| compound | system | functional | result |
|---|---|---|---|
| Rh(acac) + HF → RhH(acac)F (oxidative addition, gas phase) | acac: acetylacetonate | ωB97X-D3(BJ) | F-H distance (broken bond, in the product) 2.54 Å; F-H Mayer bond order (broken bond, in the product) 0.00; Rh-F distance (new bond in the product) 1.91 Å; Rh-F Mayer bond order (new bond in the product) 0.69; Rh-H distance (new bond in the product) 1.49 Å; Rh-H Mayer bond order (new bond in the product) 0.98 |
| the transition state of the gas-phase oxidative addition W(CO)5 + HF → WHF(CO)5 | singlet path | ωB97X-D3(BJ) | F-H distance (breaking bond) 1.41 Å; F-H Mayer bond order (breaking bond) 0.25; W-F distance (forming bond) 2.18 Å; W-F Mayer bond order (forming bond) 0.46; W-H distance (forming bond) 1.76 Å; W-H Mayer bond order (forming bond) 0.45 |